Relaxed structures from a DFT study of the gas-phase abstraction Ti(N(CH3)2)2Cl2 + NH2 → Ti(CH3NCH2)(N(CH3)2)Cl2 + NH3

They can include metastable forms and fragments. Learned potentials proposed many of the starting structures.

The products' complex (4 C, 2 Cl, 14 H, 3 N and 1 Ti atoms, doublet), relaxed in ωB97X-D3(BJ):
24
pbc="F F F"
Ti -0.56 1.055 -0.158
C 2.269 0.891 -1.183
H 2.76 -0.102 -1.257
H 3.075 1.639 -1.057
H 1.753 1.095 -2.13
N 1.338 0.943 -0.072
C 1.989 0.665 1.195
H 2.807 1.384 1.389
H 1.276 0.749 2.028
H 2.432 -0.353 1.21
C -0.247 -1.979 -0.771
H -0.29 -3.037 -0.463
H -0.892 -1.809 -1.645
H 0.778 -1.713 -1.068
N -0.657 -1.076 0.296
C -0.935 -1.522 1.447
H -3.31 0.524 0.626
H -1.218 -0.813 2.235
H -0.889 -2.599 1.677
Cl -0.943 1.344 -2.459
Cl -1.191 2.026 1.905
N -2.894 0.795 -0.259
H -3.248 1.72 -0.486
H -3.203 0.173 -0.999

The reactants' complex (4 C, 2 Cl, 14 H, 3 N and 1 Ti atoms, doublet), relaxed in ωB97X-D3(BJ):
24
pbc="F F F"
Ti -0.408 0.784 0.314
C 2.139 1.588 -1.237
H 2.692 0.909 -1.913
H 2.882 2.222 -0.719
H 1.489 2.231 -1.842
N 1.356 0.831 -0.285
C 2.188 -0.034 0.547
H 2.893 0.561 1.156
H 1.577 -0.628 1.244
H 2.766 -0.736 -0.082
C -0.266 -1.97 -0.768
H -1.02 -2.404 -1.451
H 0.51 -1.491 -1.378
H 0.19 -2.801 -0.197
N -0.878 -0.999 0.118
C -1.929 -1.56 0.952
H -2.313 -0.806 1.654
H -1.542 -2.406 1.551
H -2.771 -1.932 0.339
Cl -1.064 2.051 -1.578
Cl -0.192 1.325 2.508
N -2.447 1.544 0.453
H -3.215 1.224 -0.134
H -2.638 2.5 0.748
